r2SCAN+rVV10 gives a B atom (in BF2; bonded to 2 F, and to Co of the surface) of reacted BF3 (split into BF2 (on Co) and F (on Si)) on (111)-oriented CoSi2 with a bare surface ending in the atomic planes Si, Co, Si (at a coverage of 0.91/nm²) (remark: other products may be lower) a boron–fluorine bond length of 1.34 Å, a B–Co(surf) bond length of 2.05 Å and a z coordinate relative to the highest non-hydrogen atom of the slab without adsorbate of 1.6 Å.